Calculations on Cr2Ir5Au (space group I4/mmm) with WC (remark: doubtful: it includes the strain energy of another functional's geometry) yield a ΔH_mix relative to CrIr₃ (Pm3̄m) and CrAu₃ (Pm3̄m) of 158.7 meV per atom.